Simulation summary

We ran r²SCAN on δ′-NbN (space group P63/mmc) and found that its field gradient Vzz (Nb) is 3.24 ×10²¹ V/m², its field gradient's asymmetry (Nb) is 0.00, its quadrupole coupling size (Nb) is 25.1 MHz, its highest NQR line (Nb) is 4.18 MHz, its field gradient Vzz (N) is -0.75 ×10²¹ V/m² and its field gradient's asymmetry (N) is 0.00.
When ZrNb3Mn8 (space group Cm) is calculated with r²SCAN, the field gradient Vzz (Zr) is -2.26 ×10²¹ V/m², the field gradient's asymmetry (Zr) is 0.10, the quadrupole coupling size (Zr) is 9.61 MHz and the highest NQR line (Zr) is 2.88 MHz.
When Zr2Fe3Cu (space group P63/mmc) is calculated with r²SCAN, the field gradient Vzz (Zr) is -1.10 ×10²¹ V/m², the field gradient's asymmetry (Zr) is 0.00, the quadrupole coupling size (Zr) is 4.70 MHz, the highest NQR line (Zr) is 1.41 MHz, the field gradient Vzz (Fe) is -4.26 ×10²¹ V/m² and the field gradient's asymmetry (Fe) is 0.21.
When LaMgIn5 (space group P4/mmm) is calculated with r²SCAN, the field gradient Vzz (La) is -3.49 ×10²¹ V/m², the field gradient's asymmetry (La) is 0.00, the quadrupole coupling size (La) is 17.4 MHz, the highest NQR line (La) is 3.73 MHz, the field gradient Vzz (Mg) is -0.38 ×10²¹ V/m² and the field gradient's asymmetry (Mg) is 0.00.